Ca$_{2}$PuO$_{5}$ [C2/c] by r2SCAN+U => V$_{zz}$(Ca) 2.37 ×10²¹ V/m², asymmetry parameter of the electric field gradient at Ca 0.41, Ca quadrupolar coupling constant C$_{Q}$ (absolute value) 2.34 MHz, highest Ca NQR frequency 0.493 MHz
K3Ca2RuO6 [C2/m] by DFT (r2SCAN) => K 3p orbital occupancy per atom 5.9, occupied K 3p band center relative to the valence band maximum -13.08 eV, Ru 4d orbital occupancy per atom 5.6, occupied Ru 4d band center relative to the valence band maximum -3.77 eV, O 2p orbital occupancy per atom 5.2, occupied O 2p band center relative to the valence band maximum -2.05 eV
YMg$_{3}$P$_{3}$ [P6$_{3}$/mmc] by r2SCAN shifted to the HSE06 gap => refractive index perpendicular to the c axis at 589 nm 3.21, refractive index along the c axis at 589 nm 3.18
K$_{3}$GaF$_{6}$ [R$\bar{3}$] by DFT (r2SCAN) => energy above the ground-state hull 0.0 meV atom⁻¹, crystal binding energy relative to isolated atoms 4.13 eV per atom, volumetric mass density 3.09 g/cm^3
Al5Si [Cmmm] by DFT (r2SCAN) => bulk modulus B 92 GPa
K2PbPaS4 [P2/m] by r2SCAN+rVV10 shifted to the HSE06 gap => refractive index approximately perpendicular to (001) at a wavelength of 589 nm 2.19, n$_{b}$(589 nm) 2.36, refractive index at 589 nm for light polarized at 4° to a 2.42
Y3SiTe2 [C2/c] by r2SCAN+rVV10 => Y 4d orbital occupancy per atom 2.1, normalized first moment of the occupied Y 4d projected density of states about E$_{F}$ -3.10 eV, Si 3p orbital occupancy per atom 3.3, normalized first moment of the occupied Si 3p projected density of states about E$_{F}$ -1.94 eV, Te 5s orbital occupancy per atom 1.6, normalized first moment of the occupied Te 5s projected density of states about E$_{F}$ -12.52 eV
ScZr$_{2}$Ga$_{6}$ [P6/mmm] by DFT (r2SCAN) => formation energy -0.57 eV per atom
FeNi$_{2}$Rh$_{5}$ [I4/mmm] by DFT (r2SCAN) => interband contribution to ε$_{2}$ at 3 eV 15, interband contribution to ε$_{2}$ at 5 eV 5.1
Sr6In2O [Fm-3m] by DFT (r2SCAN) => mean atoms-in-molecules (AIM) charge on Sr 1.19 e, mean atoms-in-molecules (AIM) charge on In -2.53 e, mean atoms-in-molecules (AIM) charge on O -1.56 e
Sr$_{2}$FeAlO$_{6}$ [Fm$\bar{3}$m] by r2SCAN+U => mean atoms-in-molecules (AIM) charge on Sr 1.62 e, mean atoms-in-molecules (AIM) charge on Fe 2.01 e, mean atoms-in-molecules (AIM) charge on Al 2.59 e, mean atoms-in-molecules (AIM) charge on O -1.31 e
Rb$_{3}$Pu$_{2}$HfS$_{6}$ [C2/m] by r2SCAN+rVV10 => Rb 4p orbital occupancy per atom 6.0, normalized first moment of the occupied Rb 4p projected density of states about E$_{F}$ -12.73 eV, Pu 6d orbital occupancy per atom 1.9, Pu 5f orbital occupancy per atom 5.5, normalized first moment of the occupied Pu 5f projected density of states about E$_{F}$ -0.96 eV, Hf 5d orbital occupancy per atom 2.6
HgMn(SeO4)2 [C2/m] by hybrid DFT (HSE06) => size of the largest magnetic moment inside any manganese atomic sphere 4.21 μB
NpHI$_{6}$ [C2/m] by r2SCAN+rVV10 => net magnetization 0.00 μ_B/atom
NiRu$_{5}$Al$_{6}$ [Immm] by DFT (r2SCAN) => lightness (L*) 69, a* coordinate in CIELAB color space 1, b* value -1, chroma C* 2
SrPt2InGe [P4/nmm] by DFT (r2SCAN) => shortest Pt–Ge distance 2.47 Å, shortest Pt–In distance 2.77 Å, shortest Sr–Pt distance 3.36 Å
Ba$_{7}$SbS$_{5}$ [Cmcm] by r2SCAN+rVV10 => electronic DOS at the Fermi energy 0.18 per eV per atom
Sc$_{3}$TiSn$_{2}$C$_{2}$ [P3m1] by DFT (r2SCAN) => V$_{zz}$(Ti) 1.20 ×10²¹ V/m², asymmetry parameter of the electric field gradient at Ti 0.00, Ti quadrupolar coupling constant C$_{Q}$ (absolute value) 7.20 MHz, highest Ti NQR frequency 1.54 MHz
Zr$_{3}$MnCo$_{7}$Ir [R3m] by DFT (r2SCAN) => N(E$_{F}$) with SOC 0.81 per eV per atom, cohesive energy including spin-orbit coupling 5.20 eV per atom
CaIrO3 [R-3c] by hybrid DFT (HSE06) => computed E$_{g}$ (one spin channel) 2.86 eV
Na$_{2}$LiCaCl$_{5}$ [Cmc2$_{1}$] by DFT (r2SCAN) => r²SCAN bandgap excluding SOC 5.83 eV
SrIn [Pmma] by DFT (r2SCAN) => interband contribution to ε$_{2}$ at 0.5 eV 18, interband contribution to ε$_{2}$ at 0.75 eV 48, interband contribution to ε$_{2}$ at 1 eV 31, interband contribution to ε$_{2}$ at 1.25 eV 26, interband contribution to ε$_{2}$ at 1.5 eV 18, interband contribution to ε$_{2}$ at 2 eV 15
UPd2Ge2 [I4/mmm, No. 139] by DFT (r2SCAN) => U 6d orbital occupancy per atom 2.5, normalized first moment of the occupied U 6d projected density of states about E$_{F}$ -2.80 eV, U 5f orbital occupancy per atom 2.9, normalized first moment of the occupied U 5f projected density of states about E$_{F}$ -0.43 eV, Pd 4d orbital occupancy per atom 9.3, normalized first moment of the occupied Pd 4d projected density of states about E$_{F}$ -3.44 eV
Pd$_{6}$Au$_{5}$In [Cmmm] by DFT (r2SCAN) => V$_{zz}$(In) -3.47 ×10²¹ V/m², asymmetry parameter of the electric field gradient at In 0.24, In quadrupolar coupling constant C$_{Q}$ (absolute value) 64.7 MHz, highest In NQR frequency 10.7 MHz